BEEF-vdW run on WSTe (R3m) finished: calculated Eg = 0.61 eV
DFT (r2SCAN) run on Hf2MoCu (P4/mmm) finished: calculated Eg = 0.00 eV
hybrid DFT (HSE06) run on monoclinic CdTi5 (P2/m, monoclinic) finished: calculated Eg = 0.00 eV
DFT (r2SCAN) run on orthorhombic In4P3Sb (Amm2, orthorhombic), +1.5% biaxial strain in the (100) plane, other dimensions held finished: calculated Eg = 0.00 eV
WC run on trigonal Al2InN3 (P3m1, trigonal), +2% uniaxial strain along [0001] finished: calculated Eg = 0.91 eV
HSEsol run on tetragonal NNbTi (P4/nmm, tetragonal) finished: calculated Eg = 0.00 eV
DD-RSH-CAM+SOC run on orthorhombic Cd2S4Th (Cmmm, orthorhombic) finished: calculated Eg = 1.45 eV
hybrid DFT (HSE06) run on monoclinic Mg2N3Ta (C2/c, monoclinic) finished: calculated Eg = 2.69 eV